Computed values

crystal, symmetry, method, incompressibility [GPa]
tetragonal YMg4Ag5, P4/mmm, r2SCAN, 69
Zr2PbC MAX phase, -, r2SCAN, 125
trigonal ordered In0.5Ga0.5Se0.5S0.5, P-3m1, r2SCAN+rVV10, 32
Au6Zn5Al, C2/m, r2SCAN, 135